Calculated properties

Within DFT-r2SCAN, Ga3 Ge1 Sc4 [Imm2] is found to have an enthalpy of formation of -0.7 eV/atom. Ag6 Fe2 Pb3 S12 Zn1 [I-4] was studied in DFT-r2SCAN, where its enthalpy of formation equals -0.3 eV/atom.